r2SCAN meta-GGA run on ZrPd14Au (P4/mmm) finished: states at Fermi level with spin-orbit coupling = 1.05 per eV per atom